Simulation summary

HSE06 run on diamond (C), O at a substitutional site (O_C), total spin moment of 1 μB in the +1 charge state and 0 μB in the 0 charge state (remark: the spin is unsure; may be a broken-symmetry spin state; such energies were too low in their lab check) finished: Eem^vert (e⁻ capture, initial q = +1) = 2.30 eV, vertical electron photoionization energy of the defect in charge state 0 = 3.96 eV, vertical photoluminescence energy for hole capture at charge 0 = 1.34 eV, vertical optical transition energy for hole ionization at q = +1 = 3.00 eV
rev-vdW-DF2 run on Mo((CH3)3CN)2Cl2 adsorbed on Mo(110) precovered with 11.4 O per nm², in-plane cell area 1.75 nm² (remark: the layer rearranges into a higher form than its reference, and a lower one may exist; it may split as it lands; the layer has a lower arrangement that the search missed) finished: maximum C–N bond distance in the adsorbate = 1.55 Å, maximum Mo–Cl bond distance in the adsorbate = 2.61 Å
HISS run on α-Al2O3 [R-3c], C on Al's site next to a vacancy of O, net spin 1 μB at charge 0 and 2 μB at charge -1 (remark: it has rearranged away from the named sites; one charge is never the lowest (negative U); the same atoms are lower as another defect; other motions may carry the capture; the carrier changes its orbital on the way; one vibration describes it poorly; such barriers missed their lab check, and real ones can be far lower) finished: hole capture barrier from Marcus theory (initial charge state -1) = 0.26 eV
r2SCAN+rVV10 run on CO adsorbed on bare TaC(100), coverage 0.78 per nm², intact (remark: this method missed its lab check) finished: binding energy to the surface (negative if bound) = -1.27 eV